DFT results

the gas-phase reaction WO2(OiPr)2 → WO2(OH)(OiPr) + propene was studied in r²SCAN-D4//PBE0-D3(BJ) (remark: not checked against measurements), where its activation enthalpy at 298 K (one step) equals 195.2 kJ/mol. Within ωB97M-V//ωB97X-D3(BJ), the gas-phase abstraction Nb((CH3)3CN)(N(CH3)2)3 + H → Nb((CH3)3CN)(CH3NCH2)(N(CH3)2)2 + H2 (remark: this method missed its lab check on activation energies) is found to have an activation enthalpy at 298 K (from separated reactants, doublet path) of 13.9 kJ/mol. the homogeneous gas reaction in which Pt(CH3)2(CO)2 and BH3 swap ligands to yield PtH(CH3)(CO)2 and BH2CH3 was studied in PW6B95-D3(BJ)//ωB97X-D3(BJ) (remark: not checked against measurements), where its activation enthalpy at 298 K (from separated reactants, singlet path) equals -1.0 kJ/mol. Within ωB97M-V//PBE0-D3(BJ), the gas-phase reaction ZrI4 + H2O → ZrI3(OH) + HI (remark: not checked against measurements; the barrier from the reactants' complex may be much higher) is found to have an activation enthalpy at 298 K (one step, from separated reactants) of 19.1 kJ/mol, a Gibbs energy of activation at 298 K and 1 bar (one step, from separated reactants) of 57 kJ/mol, a Gibbs energy of activation at 500 K and 1 bar (one step, from separated reactants) of 84 kJ/mol and a Gibbs energy of activation at 700 K and 1 bar (one step, from separated reactants) of 109 kJ/mol. the homogeneous gas reaction in which Si(CH3)4 and AlCl3 swap ligands to yield SiCl(CH3)3 and Al(CH3)Cl2 was studied in PBE0-D3(BJ)//ωB97X-D3(BJ) (remark: not checked against measurements), where its activation enthalpy at 298 K (from separated reactants, singlet path) equals 96.2 kJ/mol. Within ωB97M(2)//PBE0-D3(BJ), the gas-phase reaction ZnMe(NHEt) → ZnMe(NH2) + C2H4 (remark: not checked against measurements) is found to have an activation enthalpy at 298 K (one step) of 267.2 kJ/mol. Within r²SCAN-D4//ωB97X-D3(BJ), the gas-phase protolysis Rh(C2H4)2(acac) + HCOOH → Rh(C2H4)2(HCOO) + Hacac (Hacac: acetylacetone (enol), acac: acetylacetonate) (remark: the same calculation in ωB97M-V missed its lab check on activation energies; the saddle lies below the separated products) is found to have an activation enthalpy at 298 K (from separated reactants, singlet path) of -16.9 kJ/mol. the gas-phase ligand exchange Pt(MeCp)(CH3)3 + Zn(C2H5)2 → Pt(C2H5)(MeCp)(CH3)2 + Zn(C2H5)(CH3) was studied in r²SCAN-D4//ωB97X-D3(BJ) (remark: not checked against measurements; a far lower saddle may exist), where its activation enthalpy at 298 K (from separated reactants, singlet path) equals 145.4 kJ/mol.